Simulation summary

Calculations on the (311̄) facet of Zr₂Mo₂C₃ (space group C2/m) with r²SCAN yield a work function Φ of 3.74 eV.
With r2SCAN+rVV10, we obtain for the (110) surface of TbBi (space group Pm-3m) a work function Φ of 3.91 eV.
With r²SCAN, we obtain for the (130) facet of Hf₃SiC (space group Cmcm) a work function Φ of 4.07 eV.
With r²SCAN, we obtain for the (001) surface of Y2Ni2Ga (space group Immm) (no spin) a work function Φ of 2.40 eV.